First-principles data

- Td-MoTe₂/single-layer GaSe junction: r2SCAN+rVV10 with HSE06 band edges (remark: this method failed a lab check: a barrier's change between two contacts, against spectra) electron Schottky barrier 1.23 eV, hole Schottky barrier 1.76 eV
- Fm-3m CeO2(111) on P-3m1 CaI2(0001): r2SCAN+rVV10 ideal work of separation 0.231 J m-2, smallest cross-interface atomic separation 3.37 Å, interface dipole potential 0.123 eV
- cubic ZnSe(100)/chalcopyrite MgGeP₂(001): r2SCAN+rVV10 smallest cross-interface atomic separation 2.31 Å
- R32 Ni3Se2(01-12) on P212121 BaSiO3(001): r2SCAN+rVV10 (remark: this method failed a lab check: work of separation) ideal work of separation 0.344 J m-2
- NbS₂/single-layer GeSe junction: r2SCAN+rVV10 unrelaxed interfacial cleavage energy 0.441 J m-2, vertical distance between the monolayer and the surface 3.04 Å, work function Φ of the contact 6.28 eV, sheet-induced vacuum level shift -1.05 eV
- tetragonal NbRu(110)/hexagonal Na₃As(0001): r2SCAN+rVV10 smallest cross-interface atomic separation 2.69 Å, interface dipole potential 2.96 eV
- hexagonal MoSe₂(0001) with an orthorhombic MgB₇(011) overlayer, coincidence cell 2: r2SCAN+rVV10 with HSE06 band edges valence band lineup (MgB₇ measured from MoSe₂) 0.0435 eV, conduction band lineup (MgB₇ measured from MoSe₂) 0.795 eV
- InₓGa₁₋ₓP (x = 0.5)/In₀.₁₂₅Al₀.₃₇₅Ga₀.₅P, strained to GaAs (001): HSE06+SOC conduction band lineup (In₀.₁₂₅Al₀.₃₇₅Ga₀.₅P measured from In₀.₅Ga₀.₅P) -0.107 eV, valence band lineup (In₀.₅Ga₀.₅P measured from In₀.₁₂₅Al₀.₃₇₅Ga₀.₅P) 0.0586 eV, theoretical energy gap of In₀.₅Ga₀.₅P 1.94 eV, theoretical energy gap of In₀.₁₂₅Al₀.₃₇₅Ga₀.₅P 1.89 eV